Calculated properties

Crystal & Space group & Method & Smallest first-neighbour distance of aluminum [Å] & Longest Al bond length in the first coordination shell [Å] \\
\hline
GaAl5P6 & Cm & PBEsol & 2.365 & 2.371 \\
Sr3Hf3Al16 & C2/m & PBE & 2.546 & 3.337 \\